Calculated properties

* gaseous TaCl3(OiPr), name: trichloro(isopropoxo)tantalum: G0W0@ωB97X-D3(BJ)//ωB97X-D3(BJ) (remark: not checked against measurements) E$_B$ of occupied level 7 (numbered from the HOMO, degenerate levels grouped) 12.5 eV, E$_B$ of occupied level 8 (numbered from the HOMO, degenerate levels grouped) 12.9 eV, E$_B$ of occupied level 9 (numbered from the HOMO, degenerate levels grouped) 13.2 eV, E$_B$ of occupied level 10 (numbered from the HOMO, degenerate levels grouped) 13.6 eV, E$_B$ of occupied level 11 (numbered from the HOMO, degenerate levels grouped) 13.8 eV, E$_B$ of occupied level 12 (numbered from the HOMO, degenerate levels grouped) 13.9 eV
* interstitial H in amorphous In-Ti oxide (In:Ti = 5:1), 155-atom sample no. 6: HISS (remark: a learned potential made the glass; the activation energy is too high, to judge by measurements on In-Ga-Zn oxides) long-range migration barrier from the lowest-energy site, charge state +1 1.49 eV
* AlN (aluminium nitride), Al-site Ga paired with Al-site Li, charge 0, spin 1, about Cs symmetry, nucleus: Al with 4 N at 1.86 to 1.89 Å, 1.89 Å from the atom with the most spin, mean of 2 alike: r2SCAN on HSE06 geometries (remark: the isotropic part lacks core polarization) ²⁷Al isotropic hyperfine coupling constant -13.8 MHz, b(²⁷Al) = (A$_∥$ − A$_{iso}$)/2 0.46 MHz
* NiSi(010)/TaN(111)/NiSi(010) sandwich with MnP-type NiSi and 7 atomic planes of N-terminated rock-salt TaN, bottom-up layer order, 3:10:3 surface meshes in the common cell, largest strain 2.3%, in-plane misorientation of close-packed rows 7° between layers 1 and 2 and 7° between layers 2 and 3: DFT-PBEsol (remark: the same calculation in r2SCAN missed its lab check; an idealized interface; a layer is distorted or partly rebuilt; counted to the lower form of the bare face) W$_{ad}$ at the lower NiSi/TaN interface 1.78 J m⁻²
* ordered GeSe$_{0.25}$S$_{0.75}$ (#2), Cr interstitial, chemically ordered alloy: r2SCAN+rVV10 with HSE06 band edges (remark: a lower state may be missing; a further charge may be stable) lowest stable charge state q -1 e
* amorphous In-Ga oxide (In:Ga = 1:1), Ga atom (bonded to 5 O at 1.84 to 2.05 Å), defect-free, quenched sample 6: HSE06 on r2SCAN geometries (remark: such values missed their lab check; a learned potential made the glass) gallium-71 quadrupolar coupling C_Q 11.3 MHz
* reaction Al(C2H5)3(g) + 1/3 [CuI]3(g) → Cu(s) + Al(C2H5)2I(g) + 1/2 C2H4(g) + 1/2 C2H6(g): RPBE//rev-vdW-DF2 (remark: this method missed its lab check, putting depositions too far uphill) reaction free energy at 200 °C with each gas at 1 bar -1.10 eV, reaction free energy at 300 °C with each gas at 1 bar -1.17 eV, reaction free energy at 400 °C with each gas at 1 bar -1.23 eV
* α-cristobalite SiO$_2$(101) surface with 2.4 trimethylsiloxy groups/nm² and 2.4 OH/nm², etch step (*O)Si(CH3)3 + HF(g) + HF(g) → (*O)SiF(CH3)2 + CH4(g) + HF(g) (HF replacing CH3, with a second HF as the proton's relay), A = 1.63 nm² per surface cell: transition-state theory on RPBE//r2SCAN+rVV10 (remark: r2SCAN+rVV10 missed its lab check on barriers; a higher saddle may lie on the way) lg(k/s⁻¹) at 25 °C, reactant already adsorbed -17.7, lg(k/s⁻¹) at 250 °C, reactant already adsorbed -4.7, lg(k/s⁻¹) at 600 °C, reactant already adsorbed 2.3